Calculated properties

## acetylacetonate adsorbed on Mo(110), 1.75 nm² cell, acac: acetylacetonate
rev-vdW-DF2 results
Φ at 2.3 adsorbates per nm²: 3.74 eV
adsorbate Bader charge, averaged over the adlayer, at 2.3 adsorbates/nm²: -1.73 e
Φ at 2.9 adsorbates per nm²: 3.62 eV
adsorbate Bader charge, averaged over the adlayer, at 2.9 adsorbates/nm²: -1.73 e

## the Σ29 (423)[11-2] symmetric tilt grain boundary in bcc Ta
RPBE results
remark: the same calculation in r2SCAN missed its lab check
specific grain boundary energy: 1.251 J/m2

## gas-phase reaction Ta(NEt)(NH2)3 → Ta(NEt)(NH2)2 + NH2
PBE0-D3(BJ) results
remark: not checked against measurements
bond dissociation enthalpy at 298 K: 416.6 kJ mol⁻¹
ΔS of reaction at T = 298 K and p = 1 bar: 159 J/(mol K)

## a-GaZnO (Ga:Zn = 1:5), Ga atom (bonded to 4 O; 2.92 Å from the defect) at interstitial H (charge -1; as H on metal; nearest metals Zn at 1.6 Å, Zn at 1.8 Å, Zn at 2.6 Å, Ga at 2.9 Å and Zn at 3.2 Å)
LAK on r2SCAN geometries results
remark: such values missed their lab check; a learned potential made the glass; usually not the lowest form at this charge
C_Q(⁷¹Ga): -17.2 MHz

## wurtzite Al0.75Sc0.25N with 12.5% In on the cation sublattice, fully relaxed, single Al30Sc12In6N48 SQS, single domain
GGA-PBEsol results
remark: the same calculation in r2SCAN+rVV10 missed its lab check
d33: 15.7 pm/V
d31: -6.1 pm/V
d15: -3.7 pm/V
piezoelectric strain coefficient d33,f of a laterally clamped film, along c: 9.12 pm/V

## the gas-phase dissociative ionization e⁻ + AlHEt → AlEt⁺ + H + 2 e⁻
r2SCAN-D4//ωB97X-D3(BJ) results
remark: not checked against measurements
0 K thermochemical threshold energy: 9.50 eV

## diamond cubic Si (space group Fd-3m), Ag on Si's site next to interstitial H, net spin 2 μB at charge 0 and 1 μB at charge -1
r2SCAN + one-dimensional multiphonon theory with HSE06 coupling results
remark: the spin is unsure; from an extrapolated curve; other routes probably dominate; such values missed their lab check badly, and real capture can be far faster
σp (direct multiphonon, 300 K, q = -1): 8.1e-19 cm²

## sphalerite-structure AlN:Yb (16.7 at.% of cations), zero stress, one Al40Yb8N48 special quasirandom structure (SQS)
r2SCAN+rVV10 results
mean Bader charge on Al atoms: 2.48 e
mean Bader charge on Yb atoms: 1.89 e
mean Bader charge on N atoms: -2.38 e

## the gas-phase ligand exchange SiHCl3 + Si2H6 → SiH2Cl2 + SiH3SiH2Cl
ωB97X-D3(BJ) results
entropy of activation at 298 K with respect to the free reactants (singlet channel, 1 bar standard state): -149.8 J/(mol K)
zero-point energy of the singlet transition state relative to the separated reactants: 4.4 kJ mol⁻¹

## Ti2GaC MAX phase (space group P63/mmc), r2SCAN structure
r2SCAN with spin–orbit coupling results
ρ₀λ product along a (constant mean free path approximation): 12.5 ×10⁻¹⁶ Ω m²
(ρ₀λ)_c, constant mean free path: 53.1 ×10⁻¹⁶ Ω m²
ratio λ/⟨σ⟩ of mean free path to direction-averaged conductivity (constant λ): 16.8 ×10⁻¹⁶ Ω m²

## adsorbate-free Rh(111), In atom (in ClIn; bonded to Cl, and to 3 Rh of the surface) of reacted InCl3 (split into ClIn (on Rh) and 2 × Cl (on Rh)), areal coverage of 1.01 per square nanometer
PBEsol ΔSCF on r2SCAN+rVV10 geometries results
remark: not checked against measurements; other products may be lower
In 3d5/2 binding energy shift relative to In bonded to 3 Cl in gas-phase InCl3, with the work function of the adsorbate-free surface added: -3.99 eV

## [Ni(C6H5O2)(H2O)4]⁺ in aqueous solution, octahedral, triplet, ligand bound by 1 phenolic O and 1 phenolic OH, protonated at coordinated phenolic O; ligand, in any protonation state: catecholate
B3LYP-D4/C-PCM with no outer waters results
bond length from Ni to the ligand's phenolic O: 1.993 Å
bond length from Ni to the ligand's phenolic OH: 2.100 Å
minimum Ni–O(H2O) bond distance: 2.090 angstrom
length of the longest nickel–water bond: 2.115 angstrom

## Ir–Cl bond scission in IrCl* to give Ir* and Cl* on O-modified Ir(111) (9.7 O adatoms per nm²), lateral cell area: 1.03 nm²
r2SCAN+rVV10//rev-vdW-DF2 results
remark: the same calculation in rev-vdW-DF2 missed its lab check on clean surfaces' barriers; the layer rearranges into a higher form than its reference, and a lower one may exist; the barrier may be too high, as the path starts above the reactants' lowest state; the saddle has no imaginary mode on a rigid slab; the search may have missed a lower arrangement of the layer
intrinsic activation energy of the surface step, from the adsorbed reactant: 2.08 eV
activation barrier for the back reaction starting from separately adsorbed products: 1.46 eV

## gas-phase addition pathway from MoOCl4 + BCl3 to Mo(BCl2O)Cl5
PBE0-D3(BJ)//ωB97X-D3(BJ) results
remark: not checked against measurements
ΔHTS (298 K, singlet, step 1 of 2, vs. separated reactants): 49.9 kJ mol⁻¹

## amorphous InGaZnO_x (In/Ga/Zn molar ratio 4/2/3), O atom (bonded to 1 In, 1 Ga and 1 Zn; 3.06 Å from the defect) at interstitial H (charge -1; as H on metal; nearest metals In at 1.9 Å, Ga at 2.0 Å, Ga at 2.1 Å, Ga at 2.8 Å and Zn at 3.4 Å)
r²SCAN results
remark: such values missed their lab check; a learned potential made the glass; usually not the lowest form at this charge
¹⁷O quadrupolar coupling constant C_Q: 4.91 MHz
quadrupolar asymmetry: 0.62

## homogeneous gas reaction in which MoO2F2 and AlH3 swap ligands to yield MoH(O)2F and AlH2F
ωB97X-D3(BJ) results
distance between the newly bonded Mo and H atoms in the first product: 1.70 angstrom
Mayer's bond order for the new molybdenum-hydrogen bond in the first-listed product: 0.93
Hirshfeld partial charge on the Mo atom of the first product: 0.97 e
newly formed Al–F bond distance in product 2: 1.66 angstrom
BO_Mayer(Al–F) of the new bond in product 2: 1.08
Hirshfeld charge of the aluminum atom in the second product: 0.61 e

## the gas-phase reaction InMe3(NHMe2) → InMe3 + HNMe2
a collision-limit estimate on ωB97M-V//PBE0-D3(BJ) results
remark: not checked against measurements
upper bound on log10(k∞/s⁻¹) at 200 °C: 9.7
upper bound on log10(k∞/s⁻¹) at 300 °C: 11.2
upper bound on log10(k∞/s⁻¹) at 400 °C: 12.2

## CH2NH on the Ru/Si-terminated CsCl-type RuSi(110) surface
r2SCAN+rVV10//rev-vdW-DF2 results
remark: the same calculation in rev-vdW-DF2 missed its lab check
ΔE_ads (negative for stable adsorption): -1.39 eV
ΔE_form with CH4, NH3 and H2 gases as the energy reference: 1.29 eV

## gaseous FeCp(OH), name: (cyclopentadienyl)(hydroxo)iron
ωB97M-V without VV10//ωB97X-D3(BJ) results
remark: not checked against measurements
average static electronic dipole polarizability: 12.2 Å3

## interstitial O near the a-HfO2/a-InGaZnO4 interface, distance to interface 1 = 1.4 Å, in a-InGaZnO4, CN(O) = 1 at q = +2, CN(Ga) = 1 and CN(Zn) = 3 at q = -2, EF - E_VBM(a-InGaZnO4) = 0, μ referenced to O2 molecules
r²SCAN results
remark: one site in one model; the defect moves or rebonds away from this site; not checked against measurements
formation energy (q = 0): 0.55 eV

## splitting of a free NbOF3 molecule into neutral NbF3 and O fragments
PBE0-D3(BJ)//ωB97X-D3(BJ) results
remark: not checked against measurements; a ground state's spin is unsure
bond dissociation energy (BDE) at 0 K: 7.56 eV

## beta-silicon nitride, Hg on the Si site, total spin moment of 1 μB in the -3 charge state and 0 μB in the -4 charge state
HSE results
remark: it has rearranged away from the named sites; one charge is never the lowest (negative U); an unsure charge correction; such barriers missed their lab check, and real ones can be far lower
classical electron trapping barrier from configuration-coordinate potential energy curves, defect charge -3 before capture: 0.00 eV
Marcus barrier for electron capture in charge state -3: 0.00 eV

## tetraberyllium boride (Be4B) (space group P4/nmm, No. 129), r2SCAN-optimized geometry
r2SCAN + Boltzmann transport with a constant mean free path results
remark: this method missed its lab check; so anisotropic that a polycrystal's value can lie far from the mean
apparent Hall density at T = 295 K based on the magnitude of the average RH: 8.92 ×10²² cm⁻³
295 K Hall mobility per nm of MFP: 0.496 cm² V⁻¹ s⁻¹

## the gas-phase reaction PH2(iBu) → PH2 + iBu
a collision-limit estimate on ωB97M-V//PBE0-D3(BJ) results
remark: not checked against measurements
upper bound on log10(k∞/s⁻¹) at 200 °C: -13.6
upper bound on log10(k∞/s⁻¹) at 300 °C: -7.9
upper bound on log10(k∞/s⁻¹) at 400 °C: -3.9